Formula & System & Functional & Remark & Ga 1s binding energy shift in the initial-state approximation, relative to the Ga mean in the pristine film [eV] & Initial-state Ga 1s core-level binding energy shift relative to the same atom in the defect-free structure [eV] \\
\hline
InGaZnO$_4$ quenched into the amorphous state at 3 K ps⁻¹ & Ga atom (bonded to 4 O; 3.50 Å from the defect) at an O vacancy (charge +2; the missing O was bonded to 2 In, 1 Ga and 1 Zn; nearest metals In at 2.4 Å, In at 2.5 Å, Zn at 2.5 Å, Ga at 2.9 Å and Ga at 3.4 Å) & r2SCAN meta-GGA & not checked against measurements; a learned potential made the glass; without the cell's charged background, about 0.2 eV higher per unit of positive charge; with the core hole its sign may differ & 0.10 & 0.07 \\